Simulation summary

formula & space group & case & method & remark & result \\
\hline
InAl3P3Sb & R3m & neutral In vacancy, 32-atom cell & MS1 & doubtful: the moment doesn't fit the electron count, so bands are partly filled on this k-mesh & net spin moment of the cell 1.214 μB; largest spin moment on one atom 0.314 μB \\
InAl3PAs3 & P3m1 & Se substituting for P (next to 3 Al and 1 In), 1 in 6 & r²SCAN & - & substitution energy 0.78 eV \\
Ga4AlAs5 (010) surface & Cm & slab thickness = 4.0 Å & LDA & - & electron affinity 3.73 eV \\
Y4PtGa12 & Im-3m & Ge-for-Ga substitution (9-fold site), on 1 of 24 sublattice sites & HSE & doubtful & density of states within about 0.4 eV of the Fermi level 0.249 states/eV per atom \\